DFT results

- AuSn (space group P6/mmm, #191), 1 + 1 superlattice: rSCAN average DOS within approximately ±0.4 eV of the Fermi level 0.490 states/eV per atom